r²SCAN+rVV10 gives an m-ZrO2 (110) slab in vacuum (P21/c, 5 cation layers) (no adsorbates) (remark: not checked against measurements) a surface formation energy (mean of both faces) of 1.91 J/m2, a relative energy ΔE referenced to monoclinic P21/c bulk of 918.5 meV per cation and an absolute vacuum-level difference between the two surfaces of 0.03 eV.
PBEsol on r²SCAN+rVV10 geometries predicts that a Pbcn HfO2 (110) slab in vacuum (6 cation layers) (indices in the a, b, c = 4.9, 5.7, 5.2 Å setting, adsorbate-free) (remark: not checked against measurements) has a surface formation energy (mean of both faces) of 1.47 J/m2, a relative energy ΔE referenced to monoclinic P21/c bulk of 433.0 meV per cation, a bulk energy of the parent phase with respect to monoclinic P21/c bulk of 133.1 meV per cation and an absolute vacuum-level difference between the two surfaces of 0.00 eV.
one-shot HSE06 on r²SCAN+rVV10 orbitals and geometries predicts that a T-phase (P42/nmc) Hf0.5Zr0.5O2 (112) film with 8 layers of metal ions and vacuum on both sides (hkl for a 3.6 × 3.6 × 5.2 Å cell, Hf/Zr planes alternating, +3 O (peroxide) per face per 37 Å²) (remark: not checked against measurements; it may have no barrier to the lower form; only metastable) has a surface formation energy (mean of both faces, relative to the crystal and free O2 at 0 K) of 2.21 J/m2 and an excess energy over the bulk monoclinic (P21/c) polymorph and free O2 molecules at 0 K of 758.1 meV per cation.
RPBE//rev-vdW-DF2 gives the (101) surface plane of orthorhombic Ni2Si (Pnma, No. 62) (outer planes as cut: Ni/Ni/Ni/Si at depths of 0.0/0.1/0.4/0.7 Å, axes: 5.0 × 3.7 × 7.0 Å) (remark: not checked against measurements) a surface formation energy (at mid-range chemical potentials) of 2.15 J/m2.